Calculated properties

When Si2H6 adsorbed on Si-terminated IrSi(011) (axes b < a < c) precovered with 4.4 PF3 per nm² (A = 1.57 nm²) is calculated with optB88-vdW//rev-vdW-DF2 (remark: the same calculation in rev-vdW-DF2 missed its lab check on clean surfaces), the adsorption energy (negative if bound) is -0.48 eV.

When HCl adsorbate on the Si-terminated (011) surface of PtSi (axis setting b < a < c) precovered with 6.3 Cl atoms per nm² (A = 1.58 nm²) is calculated with optB88-vdW//rev-vdW-DF2 (remark: the same calculation in rev-vdW-DF2 missed its lab check on clean surfaces), the adsorption energy (negative if bound) is -0.21 eV and the change in adsorption energy from the clean surface (positive if weaker) is 0.07 eV.

We ran r2SCAN+rVV10//rev-vdW-DF2 on a single Cl atom bound to the Si-terminated tetragonal WSi2(112) slab already carrying 14.5 F adatoms per nm² (A = 1.24 nm²) (remark: the same calculation in rev-vdW-DF2 missed its lab check on clean surfaces; the surface itself rearranges; the layer rearranges into a lower form than its reference; the layer has a lower arrangement that the search missed; may include a further rebuilding of the surface) and found that its adsorption energy (negative if bound) is -2.84 eV.

We ran RPBE//rev-vdW-DF2 on HI adsorbed on I-precovered Mo(110) with 5.3 I atoms per nm² (A = 1.12 nm²) (remark: the same calculation in rev-vdW-DF2 missed its lab check on clean surfaces) and found that its adsorption energy (negative if bound) is 0.26 eV.

When SiCl4 adsorbed on Si-terminated tetragonal MoSi2(112) precovered with 8.1 CO per nm² (1.24 nm² cell) is calculated with rev-vdW-DF2 (remark: this method missed its lab check on clean surfaces; the surface itself rearranges; the layer rearranges into a lower form than its reference; an adsorbed state may be short-lived; the layer has a lower arrangement that the search missed; may include a further rebuilding of the surface), the adsorption energy (negative if bound) is -0.49 eV and the change in adsorption energy from the clean surface (positive if weaker) is -0.08 eV.

We ran r2SCAN+rVV10 on RuO4 adsorbed on fluorinated anatase TiO2(101), with 5.2 terminal F and 5.2 bridging F per nm² (coverage 0.86 per nm², intact) (remark: not checked against measurements) and found that its adsorption energy (negative if bound) is -0.35 eV.

When F2 adsorbed on aminated monoclinic HfO2(001), with 3.8 bridging NH2 and 3.8 bridging OH per nm² (coverage 0.95 per nm², intact) is calculated with ωB97M-V//r2SCAN+rVV10 (remark: not checked against measurements; the surface is metastable, as it has a lower form; at best metastable, as a reacted form is lower in r2SCAN+rVV10), the adsorption energy (negative if bound) is 0.16 eV.

When (CH3)2NNH2 adsorbed on Rh(111) precovered with 6.0 Cl per nm² (1.01 nm² cell) is calculated with rev-vdW-DF2 (remark: this method missed its lab check on clean surfaces), the adsorption energy (negative if bound) is -1.52 eV and the change in adsorption energy from the clean surface (positive if weaker) is 0.18 eV.

When Si2H6 on Ni/Si-terminated NiSi(111) in the presence of preadsorbed CO (8.6 × 10¹⁴ cm⁻²) (A = 1.16 nm²) is calculated with optB88-vdW//rev-vdW-DF2 (remark: the same calculation in rev-vdW-DF2 missed its lab check on clean surfaces; the surface itself rearranges), the adsorption energy (negative if bound) is -0.48 eV.

When HBr/Ge(111):Cl, with each top-layer Ge bonded to a single Cl (molecularly adsorbed at 0.80 per nm²) is calculated with RPBE-D3//r2SCAN+rVV10 (remark: not checked against measurements), the adsorption energy (negative if bound) is -0.16 eV.

We ran optB88-vdW//rev-vdW-DF2 on NH3 adsorbed on Ru(0001) precovered with 2.9 CH2CHCH2 per nm² (1.02 nm² cell) (remark: the same calculation in rev-vdW-DF2 missed its lab check on clean surfaces) and found that its adsorption energy (negative if bound) is -0.71 eV and its change in adsorption energy from the clean surface (positive if weaker) is 0.45 eV.

When SiH3CH3 on the Si/Ti-terminated C54 TiSi2(131) surface (a < b < c setting) is calculated with rev-vdW-DF2 (remark: this method missed its lab check), the adsorption energy (negative if bound) is -1.18 eV and the formation energy (against CH4(g), SiH4(g) and H2(g)) is -0.93 eV.

When O2/GaN(10-10)-(NH2,H) with one NH2 on every top Ga and one H on every top N (molecularly adsorbed at 1.01 per nm²) is calculated with r2SCAN+rVV10 (remark: not checked against measurements), the adsorption energy (negative if bound) is -0.15 eV.

We ran HSE06-D3//r2SCAN+rVV10 on ZrCl4 adsorbate on bixbyite In2O3(111) bearing 10.1 F per nm² from fluorination (molecularly adsorbed at 0.56 per nm²) (remark: not checked against measurements; one of several forms of this termination; a bond of the surface opens) and found that its adsorption energy (negative if bound) is -2.65 eV.

When tBuNH2 adsorbed on bare monoclinic ZrO2(-111) (molecularly adsorbed at 0.75 per nm²) is calculated with HSE06-D3//r2SCAN+rVV10, the adsorption energy (negative if bound) is -1.74 eV.

When SiHCl3 adsorbed on Ru/Si-terminated CsCl-type RuSi(110) precovered with 3.1 PF3 per nm² (0.97 nm² cell) is calculated with rev-vdW-DF2 (remark: this method missed its lab check on clean surfaces), the adsorption energy (negative if bound) is -0.44 eV.